Compound	Symmetry	Functional	Remark	Formation energy [eV/atom]
SnSi₂Ge₃	P3m1, #156	PET-OMat-S (machine-learned potential)	-	0.09
ZrMgBaSe₄	P4/nbm, #125	DFT-PBEsol	-	-1.42
Cd₂K₂OSe₂	C2/m, #12	DFT (LDA)	-	-1.07
infinite-layer FeCaO₂	P4/mmm, #123	OFR2	-	-2.10
GeSi₂C₂Sn	P3m1, #156	r2SCAN+D3(BJ)	-	0.44
BeNa₂GeSe₃S	P1, #1	PET-MAD-S 1.6 (machine-learned potential)	-	-0.95
In₂PdPtTi₂	P6̄m2, #187	vdW-DF	-	-0.41
InBiS3	Cmc21	optB88-vdW	-	-0.57
BeCd4S2Se3	R3m	r2SCAN+D3(BJ)-ATM	doubtful: it includes the strain energy of another functional's geometry	-0.72
Bi2TlO4F	C2/m	rev-vdW-DF2	doubtful: it includes the strain energy of another functional's geometry	-1.42
Ti4MoCo5	P4/mmm	DFT-PBEsol	-	-0.29
AgMnO2	P2/c	GAM	doubtful: it includes the strain energy of another functional's geometry	-0.83
Zn₃Be₂STe₄	R3m, #160	r2SCAN+SOC	doubtful: it includes the strain energy of another functional's geometry	-0.53
SnTiBa₂O₆	Fm3̄m, #225	DFT (r2SCAN)	-	-2.94
AlInPSb	R3m, #160	DFT (r2SCAN)	-	-0.31
Cu₄AgZr	F4̄3m, #216	TPSS	doubtful: it includes the strain energy of another functional's geometry	-0.16